* Rb2TlSbCl6 in P21/c: r2SCAN+rVV10 atomic volume 32 Å³/atom
* VIBr in P21/m: r2SCAN+U+rVV10 atomic volume 29 Å³/atom
* KNi3AlSi3O12H2 in P1, No. 1: r2SCAN+U K 3p electron count per atom (filled states) 6.0, occupied K 3p band centre relative to the VBM -12.66 eV, Ni 3d electron count per atom (filled states) 8.2, occupied Ni 3d band centre relative to the VBM -2.45 eV, Al 3p electron count per atom (filled states) 0.7, occupied Al 3p band centre relative to the VBM -4.30 eV
* Zr2Ni2Rh4B in I4/mmm: r2SCAN bulk modulus B_0 222 GPa